Q: What does r2SCAN+rVV10 give for the band of the rock of CH3 bonded to O (2 modes per cell) at the reacting site after the step O-H* + SiMe3(OMe) → O-SiMe2(OMe)* + CH4 on SiO<sub>2</sub>(101) (α-cristobalite, 4.9 single silanols/nm²) (1.6 nm² cell) (remark: such values missed their lab check in r2SCAN+rVV10; the product may have lower forms)?
A: The ω<sub>harm</sub> (intensity-weighted mean) is 1195 cm⁻¹ and the harmonic frequency ω of the deuterated analog (D for H) is 928 cm⁻¹.

Q: What does RPBE//rev-vdW-DF2 give for SiH3SiHSiH3 adsorbed on Si-terminated MnP-type RhSi(011) (axes b < a < c) precovered with 4.4 CH2CHCH2 per nm² (1.58 nm² cell) (remark: the same calculation in rev-vdW-DF2 missed its lab check on clean surfaces; the layer rearranges into a higher form than its reference, and a lower one may exist; a pose with a barely broken bond is lower; an adsorbed state may be short-lived; an adsorbate has partly split)?
A: The adsorption energy difference from the bare surface (positive if weaker) is 2.86 eV.

Q: What does r²SCAN give for oxygen vacancy with incorporated hydrogen near the interface between amorphous HfO<sub>2</sub> and the amorphous Al<sub>2</sub>O<sub>3</sub> beneath it (1.9 Å into the amorphous Al2O3 from interface 1) (remark: one site in one model; a lower structure may be missing; binding against interstitial H probably comes from the glass's unlike sites, not an attraction; not checked against measurements)?
A: The binding energy (positive if bound) relative to interstitial H 4.6 Å into the amorphous Al<sub>2</sub>O<sub>3</sub>, Fermi level at mid-gap of amorphous HfO<sub>2</sub> is 0.61 eV.

Q: What does HSE06 on r2SCAN+rVV10 geometries give for ZrO<sub>2</sub> in the polar orthorhombic Pca2_1 phase ((011) film at -2% biaxial strain, uniform polarization reversal with the polar and spacer layers swapping roles)?
A: The calculated E<sub>g</sub> (at the transition state) is 5.75 eV.

Task: estimate the transition-state theory on PBEsol with r2SCAN+rVV10's prefactor result for a lone Al adatom at a square-microfaceted A step on Re(0001) (remark: the same calculation in r2SCAN+rVV10 missed its lab check on barriers).
Answer: k<sub>hop</sub>,down per path (T = 25 °C) 1.1e+06 s⁻¹, k<sub>hop</sub>,down per path (T = 100 °C) 2.2e+07 s⁻¹, k<sub>hop</sub>,down per path (T = 250 °C) 6.8e+08 s⁻¹ and k<sub>hop</sub>,down per path (T = 400 °C) 4.6e+09 s⁻¹

Q: What does TASK on r2SCAN geometries give for ZnSe (F-43m) with Na on 3.12% of the Zn sites (6.9×10²⁰ cm⁻³) (periodic array of neutral dopants, at the undoped r2SCAN lattice, no spin-orbit coupling) (remark: not checked against measurements)?
A: The depth of the Fermi level below the VBM is 0.125 eV and the energy difference between the conduction band edge and the Fermi level (E<sub>c</sub> − E<sub>F</sub>) is 2.966 eV.

Task: estimate the r2SCAN+rVV10 result for ZnEt2 adsorbed on β-Si3N4(0001) with 6.0 Si-H and 6.0 NH per nm² (coverage 0.67 per nm², intact).
Answer: net Bader charge of the adsorbate -0.02 e and VL shift upon adsorption 0.08 eV

Q: What does r2SCAN + T-matrix and Boltzmann transport give for the Re<sub>C</sub> defect in 4H-silicon carbide (P6<sub>3</sub>mc) (4H polytype, quasi-cubic (k) C site, charge +3, Re relaxed off the site, no free-carrier scattering, 1e20 defects/cm³, averaged over directions) (remark: this method missed its lab check on dopants that give free carriers; the defect's scattering is probably a little low)?
A: The suppression of the phonon thermal conductivity at 300 K is 77 % and the excess thermal resistivity at 300 K is 7.9 m K/kW.

Q: What does DD-r2SCAN give for the N<sub>O</sub>-N<sub>O</sub> associate in monoclinic hafnium dioxide (P2<sub>1</sub>/c) (on the O site with 3 Hf neighbours at a mean 2.08 Å and the O site with 3 Hf neighbours at a mean 2.08 Å, net spin 0 μB at charge 0 and 1 μB at charge -1, in a metastable form at charge -1) (remark: it has rearranged away from the named sites; one charge is never the lowest (negative U); the host also self-traps holes; such values missed their lab check)?
A: The emission FWHM at 0 K for hole capture in charge state -1 is 0.52 eV.

Q: What does r2SCAN on HSE06 geometries give for the N<sub>O</sub>-N<sub>O</sub> associate in sinoite (disilicon dinitride oxide) (charge -1, spin 1/2, about Cs symmetry, nucleus: N with 2 Si at 1.70 Å, part of the defect and with the most spin) (remark: this charge is never the stable one)?
A: The ¹⁴N quadrupole coupling constant e²qQ/h is 5.06 MHz and the site spin magnetisation (Voronoi-cell integration) is 0.775 electrons.

Task: estimate the RPBE on rescaled r2SCAN geometries result for the Al_W + O_i defect complex in tungsten (Im-3m) (108-site supercell, 4.28 Å apart, sharing 1 host neighbour, O beside 4 W) (remark: not checked against measurements; the interaction reaches far, so further shells and periodic images may matter).
Answer: E<sub>b</sub> (positive if bound) -0.004 eV

Q: What does r2SCAN on HSE06 geometries give for the Y<sub>Zr</sub>-Ga<sub>Hf</sub> associate in HZO (Pc) (polar orthorhombic phase, Hf and Zr in alternate (001) planes, charge -1, spin 1/2, about C1 symmetry, nucleus: O with 2 Hf at 2.03 to 2.23 Å and 1 Zr at 2.18 Å, 2.51 Å from the atom with the most spin) (remark: this charge is never the stable one)?
A: The site spin magnetisation (Voronoi-cell integration) is 0.136 electrons.

Q: What does HSE06+D3(BJ)//r2SCAN+rVV10 give for a single Fe atom adsorbed on monolayer WS<sub>2</sub> (unreacted with the surface) (remark: the same calculation in r2SCAN+rVV10 missed its lab check)?
A: The energy released on adsorbing a free atom from vacuum (positive if exothermic) is 0.78 eV.

Q: What does PBEsol give for structurally amorphous Co<sub>50</sub>Ti<sub>50</sub> (melt-quenched, begun with parallel moments) (remark: a learned potential made the glass)?
A: The gravimetric density is 6.85 g cm⁻³.

Task: estimate the HSE06 band edges on the r2SCAN+rVV10 line-up result for a wurtzite GaN (0001) film sandwiched between short-circuited MoO<sub>2</sub>-terminated SrMoO<sub>3</sub>(001) electrodes (8 cation planes thick, cubic perovskite SrMoO3 strained to fit the film, abrupt single-domain model) (remark: this method missed its lab check; a band edge is near the Fermi level in r2SCAN+rVV10, so carriers may spill into the film; in GaN, electron barriers came out too high and hole barriers too low).
Answer: electron barrier Φ<sub>e</sub> at the interface with negative bound polarization charge 1.86 eV, electron barrier height for polarization directed toward the interface 0.65 eV, p-type Schottky barrier with polarisation pointing away from the interface 1.42 eV and Φ<sub>p</sub> (P pointing toward the interface) 2.62 eV

Q: What does r2SCAN+rVV10//rev-vdW-DF2 give for O<sub>2</sub>* → 2 O* over hfac-covered Ir(111) at an hfac density of 1.9 nm⁻² (1.61 nm² cell, hfac: hexafluoroacetylacetonate) (remark: the same calculation in rev-vdW-DF2 missed its lab check on clean surfaces' barriers; any barrier to entering the layer is left out)?
A: The transition-state energy relative to the gas-phase reactant is -1.28 eV.

Q: What does HSE06 on r2SCAN geometries give for an O atom (bonded to 1 In, 1 Ga and 2 Zn; 3.56 Å from the defect) at interstitial H (charge -1; as a hydroxyl; nearest metals In at 2.7 Å, Zn at 2.7 Å, Zn at 2.7 Å, Ga at 2.9 Å and Zn at 3.0 Å) in amorphous phase of In-Ga-Zn-O with 2:1:2 cation stoichiometry (remark: such values missed their lab check; a learned potential made the glass; metals trap two of the electrons, and in HSE06 such forms are almost never as stable as charge +1; includes a lasting rearrangement of the glass; the sign means little, as η is near 1)?
A: The C_Q (e²qQ/h) of ¹⁷O is -3.30 MHz.

Task: estimate the RPBE//rev-vdW-DF2 result for CH2 adsorbed on Ru(0001) precovered with 2.0 CH2CHCHCH2 per nm² (1.02 nm² cell) (remark: the same calculation in rev-vdW-DF2 missed its lab check on clean surfaces).
Answer: formation energy with CH<sub>4</sub>(g) and H<sub>2</sub>(g) as reference states 1.10 eV and adsorption energy difference from the bare surface (positive if weaker) 0.16 eV

Task: estimate the HSE06 result for the Mn<sub>i</sub> defect in zinc-blende boron arsenide (remark: a lower state may be missing; less sure for a partly filled d or f shell; this method missed its lab check).
Answer: (+/0) level relative to the valence band maximum 1.03 eV and (+/0) level's depth below the conduction band minimum 0.80 eV

Task: estimate the DD-PBE0 result for interstitial hydrogen in amorphous indium gallium tin oxide (In:Ga:Sn = 1:1:1) (mean over sites, Fermi level at the conduction band minimum, against ½H2) (remark: a learned potential made the glass; not checked against measurements).
Answer: E<sub>form</sub>, charge state +1 -0.69 eV and defect formation energy ΔE<sub>f</sub>(q = -1) with q = -1 limited to hydride geometries 1.01 eV

Q: What does r²SCAN give for the (V_O + H) complex near the SiO<sub>2</sub>/Si<sub>0.5</sub>Ge<sub>0.5</sub>(001) interface with Si<sub>0.5</sub>Ge<sub>0.5</sub> coherently strained to Si (0.3 Å into the Si0.5Ge0.5 from interface 1) (remark: one site in one model; shallow levels aren't counted)?
A: The equilibrium charge state with E<sub>F</sub> = E<sub>VBM</sub> of Si<sub>0.5</sub>Ge<sub>0.5</sub> is 1 e and the thermodynamically stable charge state at E<sub>F</sub> = E<sub>CBM</sub> in Si<sub>0.5</sub>Ge<sub>0.5</sub> is -1 e.

Task: estimate the r2SCAN+rVV10 result for the reaction O(g) → O(surface) on Ge(111)–Cl (one Cl per surface Ge) after uptake of 21.7 O per nm² (1.25 nm² cell) (remark: this method missed its lab check on metals; a rebuilt layer, which a real surface needn't reach).
Answer: cumulative average reaction energy up to this coverage, starting from zero -5.37 eV

Q: What does harmonic transition-state theory on rev-vdW-DF2 give for the reaction Rh(hfac)(CO)2* + H* → Rh(CO)2* + Hhfac* on Rh(100) (Hhfac: hexafluoroacetylacetone (enol), hfac: hexafluoroacetylacetonate) (remark: this method missed its lab check on barriers)?
A: The log₁₀(k<sub>1</sub>/s⁻¹), forward step, per site with θ = 1 for each adsorbed reactant, T = 200 °C is -1.7, the log₁₀(k<sub>1</sub>/s⁻¹), forward step, per site with θ = 1 for each adsorbed reactant, T = 300 °C is 1.0, the log₁₀(k<sub>1</sub>/s⁻¹), forward step, per site with θ = 1 for each adsorbed reactant, T = 400 °C is 3.0 and the log10 of the reverse rate constant in s⁻¹ at 300 °C, per site at unit coverages is 2.7.

Task: estimate the r²SCAN result for oxygen vacancy (V_O) in amorphous tin zinc oxide with Sn:Zn = 1:1 (mean over sites, Fermi level at the conduction band minimum, against ½O2) (remark: a learned potential made the glass; not checked against measurements; some of its traps are shallow in r2SCAN, and may ionise in a larger cell).
Answer: E<sub>form</sub>, charge state 0 3.31 eV

Q: What does optB88-vdW//rev-vdW-DF2 give for CH<sub>3</sub>CHNH adsorbed on the Pt(111) surface (remark: the same calculation in rev-vdW-DF2 missed its lab check on binding energies)?
A: The harmonic free energy of adsorption at 10 Pa and 200 °C is 0.00 eV, the harmonic free energy of adsorption at 10 Pa and 300 °C is 0.28 eV and the harmonic free energy of adsorption at 10 Pa and 400 °C is 0.57 eV.

Q: What does r2SCAN+rVV10 give for one Au atom adsorbed on Si(111) with each topmost Si atom capped by a single Cl (remark: this method missed its lab check on metal adatoms; the adatom is metastable, as it's lower once it enters or rearranges the surface; may depend on the cell and k-mesh)?
A: The adsorption energy relative to the free atom (negative = bound) is -0.960 eV.

Q: What does PBEsol give for a Pb monomer on bare InP(110) (remark: the same calculation in r2SCAN+rVV10 missed its lab check on barriers)?
A: The ΔE<sub>hop</sub>, easy direction is 0.470 eV and the E<sub>d</sub> (hopping, second easiest direction) is 0.946 eV.

Task: estimate the RPBE//rev-vdW-DF2 result for SiH<sub>4</sub>* dissociating into SiH<sub>3</sub>* and H* on Ru/Si-terminated RuSi (CsCl type) (110) precovered with 2.1 trimethylenemethane per square nanometre (0.97 nm² cell, tmm: trimethylenemethane) (remark: it may split as it lands).
Answer: E<sub>a</sub> from the adsorbed reactant 0.35 eV

Task: estimate the RPBE//rev-vdW-DF2 result for MoF5 adsorbed on Si-terminated tetragonal MoSi2(112) precovered with 6.5 Cl per nm² (1.24 nm² cell) (remark: the same calculation in rev-vdW-DF2 missed its lab check on clean surfaces; the surface itself rearranges; the layer rearranges into a higher form than its reference, and a lower one may exist; may include a further rebuilding of the surface; it binds differently on the clean surface).
Answer: adsorption energy difference from the bare surface (positive if weaker) 1.67 eV

Task: estimate the r2SCAN with half a core hole result for an O atom (neighbours Zn at 1.96 Å (which has 4 O), Zn at 2.00 Å (4 O), Zn at 2.05 Å (4 O), Zn at 2.19 Å (4 O), In at 2.60 Å (6 O)) in amorphous phase of In-Ga-Zn-O with 1:3:6 cation stoichiometry (defect-free, quenched sample 5, 1 eV broadening, energy scale calibrated to ZnO's measured peak) (remark: such values missed their lab check; a learned potential made the glass).
Answer: O K-edge absorption onset at a cross section of 0.25 Mb 531.89 eV, spectral centroid E<sub>c</sub> of the oxygen K-edge absorption in the range 528 to 548 eV 538.42 eV, location of the 1st of 3 maxima in the O K-edge absorption cross-section 534.9 eV, energy of the 2nd of 3 peaks in the O K-edge XANES 537.0 eV and O K-edge photoabsorption peak location (no. 3 of 3) 539.6 eV

Task: estimate the r2SCAN on HSE06 geometries result for the N<sub>i</sub>-Fe<sub>Ga</sub> associate in wurtzite gallium(III) nitride (P6<sub>3</sub>mc) (charge -1, spin 3/2, about Cs symmetry, nucleus: Ga with 5 N at 1.92 to 2.03 Å, 3.17 Å from the atom with the most spin) (remark: the isotropic part lacks core polarization; in a test radical the isotropic part was over 25% off the all-electron value).
Answer: A<sub>iso</sub>(⁶⁹Ga) 8.61 MHz and b(⁶⁹Ga) (axial hf term, A∥ = a + 2b) 0.90 MHz

Task: estimate the r2SCAN on r2SCAN+rVV10 geometries result for a surface O atom (bonded to 2 H and Ta; donating an H bond to O; 2.1 Å below the adsorbate-free surface's top heavy atom) beside reacted acetic acid (split into C2H3O2 (on Ta) and H (on O)) on a-Ta<sub>2</sub>O<sub>5</sub> (4.7 OH/nm²) (coverage 0.79 per nm²) (remark: one small patch, and a learned potential made the glass; the surface is metastable, as it has a lower form; other products may be lower).
Answer: ground-state q<sub>Bader</sub>(O) -1.30 e and Bader charge of O with the core hole (hole charge included) -0.86 e